First-principles data

| Compound | Case | Functional | Remark | Result |
|---|---|---|---|---|
| Zn2 cluster on H-terminated Si(111) (one H per top Si atom) | lowest-energy 2D structure, lying flat | r²SCAN+rVV10 | - | d_min(Zn-Zn) in the cluster 2.85 Å; d_min to surface H 2.72 Å; net Bader charge of the cluster 0.07 e; m_s of the cluster (Hirshfeld, net) 0.0 Bohr magnetons; adhesion energy relative to the free cluster frozen in its supported geometry (positive = bound) 0.28 eV |
| Zn ad-cluster of 2 atoms on W(110) | lowest-energy 2D structure, lying flat | r²SCAN+rVV10 | - | d_min(Zn-Zn) in the cluster 2.63 Å; d_min to surface W 2.57 Å; net Bader charge of the cluster -0.16 e; m_s of the cluster (Hirshfeld, net) 0.0 Bohr magnetons; adhesion energy relative to the free cluster frozen in its supported geometry (positive = bound) 4.08 eV |
| Zn_2 cluster on the clean Ti-terminated TiN(111) surface | lowest-energy 2D structure, lying flat | PBEsol | the slab's magnetism may be an artefact | d_min(Zn-Zn) in the cluster 2.79 Å; d_min to surface Ti 2.55 Å; net Bader charge of the cluster -0.98 e; m_s of the cluster (Hirshfeld, net) 0.0 Bohr magnetons; adhesion energy relative to the free cluster frozen in its supported geometry (positive = bound) 3.77 eV |
| 2-atom zinc nucleus on the surface of monolayer WSe2 | most stable isomer not lying flat on the surface | r²SCAN+rVV10 | - | d_min(Zn-Zn) in the cluster 2.89 Å; d_min to surface Se 3.33 Å; net Bader charge of the cluster 0.10 e; m_s of the cluster (Hirshfeld, net) 0.0 Bohr magnetons; adhesion energy relative to the free cluster frozen in its supported geometry (positive = bound) 0.23 eV |